Simulation summary

- MoF₅ adsorbed on the Si-terminated Mo₃Si(110) surface precovered with 8.9 Si atoms/nm², 1.35 nm² cell: rev-vdW-DF2 (remark: this method missed its lab check on clean surfaces) energy of adsorption (negative = exothermic) -1.88 eV